Computed values

compound; symmetry; theory; remark; ΔE_mix vs. Cm Sn3Si3C4Ge2 and Cm Pb3Si3C4Ge2 [meV/atom]
Pb2SnSi3C4Ge2; P1; MS2; doubtful: it includes the strain energy of another functional's geometry; -8.871
PbSn2Si3C4Ge2; P1; PBEsol; doubtful: the cell and its end members may not have kept one structure; 33.85